{"compound": "La2PtPdP2", "space_group": "P-6m2, hexagonal", "system": "+2% biaxial strain in the (0001) plane, other dimensions held", "method": "DFT (PBEsol)", "N(E) within ~0.2 eV of EF [states/eV per atom]": 0.306, "strain energy Es [meV/atom]": 15.90, "⟨σ∥⟩ (tension positive) [GPa]": 5.922}
{"compound": "BaMg6Al2", "space_group": "P4/mmm, tetragonal", "method": "DFT (r2SCAN)", "N(E) within ~0.2 eV of EF [states/eV per atom]": 0.374}
{"compound": "CoSi2", "space_group": "I4/mcm", "system": "at 6 GPa", "method": "DFT (PBEsol)", "N(E) within ~0.2 eV of EF [states/eV per atom]": 0.332}
{"compound": "SrZn2Al2", "space_group": "I4/mmm", "method": "r2SCAN+rVV10", "N(E) within ~0.2 eV of EF [states/eV per atom]": 0.340}
{"compound": "ScIrGa2", "space_group": "Cmcm, orthorhombic", "system": "at 1.5 GPa", "method": "HISS", "N(E) within ~0.2 eV of EF [states/eV per atom]": 0.430}
{"compound": "Au3InSb2", "space_group": "I4/mmm", "system": "+3.6% shear strain between [100] and [001]", "method": "DFT (r2SCAN)", "N(E) within ~0.2 eV of EF [states/eV per atom]": 0.391, "strain energy Es [meV/atom]": 0.722, "shearing stress [GPa]": 0.269}
{"compound": "Ti3TaAl2C2", "space_group": "P3m1, trigonal", "method": "WC", "N(E) within ~0.2 eV of EF [states/eV per atom]": 0.371}
{"compound": "W2IrCo", "space_group": "P4/mmm", "system": "on the lattice of W2IrRh", "method": "WC", "N(E) within ~0.2 eV of EF [states/eV per atom]": 0.655, "average electron speed at the Fermi level [10⁵ m/s]": 4.769}